Crystal	Space group	System	Functional	Remark	Defect formation energy [eV]
Pb5HgTe6	C2/m	neutral Te vacancy (site 2 of 2), 36-atom cell, from the pure elements	r2SCAN	doubtful: the cell's symmetry or starting geometry may have kept it from a lower structure	1.36